Computed values

Ni7FeO8 (space group I4/mmm), neutral Ni vacancy, Ni-rich / r2SCAN+U / defect formation enthalpy ΔHf: 0.4 eV
ScMgPt2 (space group Fm-3m), neutral Mg vacancy, Mg-rich / r2SCAN / defect formation enthalpy ΔHf: 2.4 eV
ruthenium tantalum oxide (RuTaO5) (space group P2/c, #13), neutral O-site vacancy, O-rich regime / r2SCAN / defect formation enthalpy ΔHf: 2.4 eV
Fe3NiAl4 intermetallic (space group P4/mmm, #123), neutral Fe-site vacancy, Fe-rich regime / r2SCAN / defect formation enthalpy ΔHf: 0.1 eV
Ba10CuB5N12 (space group C2/m), neutral Ba vacancy, Ba-rich / r2SCAN / defect formation enthalpy ΔHf: 1.6 eV
titanium vanadium zinc carbide (TiVZnC) (space group P6_3mc, #186), neutral C-site vacancy, C-rich regime / r2SCAN / defect formation enthalpy ΔHf: 3.0 eV
Er8Os5Cu3 intermetallic (space group P4/mmm, #123), neutral Os-site vacancy, Os-rich regime / r2SCAN / defect formation enthalpy ΔHf: 0.3 eV
KLiBa2Ge4Te (space group P-42m), neutral Te vacancy, Te-rich / r2SCAN+rVV10 / defect formation enthalpy ΔHf: 3.4 eV
calcite LuBO3, neutral O-site vacancy, O-rich regime / r2SCAN / defect formation enthalpy ΔHf: 6.9 eV
lithium strontium bismuth telluride (LiSr4BiTe3) (space group Pmmn, #59), neutral Te-site vacancy, Te-rich regime / r2SCAN+rVV10 / defect formation enthalpy ΔHf: 4.6 eV
MgHgTe2 (space group R3m), neutral Te vacancy, Te-rich / r2SCAN+rVV10 / defect formation enthalpy ΔHf: 1.8 eV
MnTi2O6 (space group P21/c), neutral O vacancy, O-rich / r2SCAN / defect formation enthalpy ΔHf: 2.5 eV
Be7C2N2 (space group Fd-3m), neutral N vacancy, N-rich / r2SCAN / defect formation enthalpy ΔHf: 5.6 eV
Ca8As2S5 (space group C2/m, #12), neutral S-site vacancy, S-rich regime / r2SCAN / defect formation enthalpy ΔHf: 5.3 eV
BaZn3Al2 (space group Cmcm), neutral Zn vacancy, Zn-rich / r2SCAN / defect formation enthalpy ΔHf: 0.5 eV
Hf3N4 (space group Fd-3m), neutral N vacancy, N-rich / r2SCAN / defect formation enthalpy ΔHf: 3.7 eV
AlBa3Te4Br (space group I4/mcm, #140), neutral Br-site vacancy, Br-rich regime / r2SCAN+rVV10 / defect formation enthalpy ΔHf: 4.0 eV
beta-Si3N4 (space group P63/m), neutral Si vacancy, Si-rich / r2SCAN / defect formation enthalpy ΔHf: 11.6 eV
yttrium aluminum telluride (YAlTe3) (space group Cmc2_1, #36), neutral Te-site vacancy, Te-rich regime / HSE06+D3 / defect formation enthalpy ΔHf: 3.2 eV
Li4Ra3Bi4 intermetallic (space group Immm, #71), neutral Ra-site vacancy, Ra-rich regime / r2SCAN+rVV10 / defect formation enthalpy ΔHf: 3.5 eV
Al2Cd15Ca2Si6O32 (space group P-1, #2), neutral Cd-site vacancy, Cd-rich regime / r2SCAN / defect formation enthalpy ΔHf: 4.5 eV
Ba11Sb4Te5 (space group Cc, #9), neutral Te-site vacancy, Te-rich regime / r2SCAN+rVV10 / defect formation enthalpy ΔHf: 4.5 eV
Li2ScHfN3 (space group P2/m), neutral N vacancy, N-rich / r2SCAN / defect formation enthalpy ΔHf: 3.9 eV
MoSeS (space group P3m1, #156), neutral Mo-site vacancy, Mo-rich regime / r2SCAN+rVV10 / defect formation enthalpy ΔHf: 6.3 eV